Computed values

* TaNb2C3 in C2/m, dilute As impurity: DFT (r2SCAN) solution energy of As on the C site 3.11 eV, C-site substitutional solution enthalpy of As at solute saturation 3.55 eV, misfit volume of substitutional arsenic on the carbon sublattice 13.5 Å^3
* cubic NbC, dilute As impurity: DFT (r2SCAN) solution energy of As on the C site 2.99 eV, C-site substitutional solution enthalpy of As at solute saturation 3.42 eV, misfit volume of substitutional arsenic on the carbon sublattice 13.4 Å^3
* TiVC2 in R-3m, dilute As impurity: DFT-LDA solution energy of As on the C site 2.76 eV, C-site substitutional solution enthalpy of As at solute saturation 3.12 eV, misfit volume of substitutional arsenic on the carbon sublattice 12.3 Å^3
* V3SiC2 in P63/mmc, dilute As impurity: DFT (r2SCAN) solution energy of As on the C site 2.72 eV, C-site substitutional solution enthalpy of As at solute saturation 3.08 eV, misfit volume of substitutional arsenic on the carbon sublattice 15.4 Å^3
* HfZr3C2 in P-3m1, dilute As impurity: DFT (r2SCAN) solution energy of As on the C site -1.21 eV, C-site substitutional solution enthalpy of As at solute saturation 2.10 eV, misfit volume of substitutional arsenic on the carbon sublattice 11.3 Å^3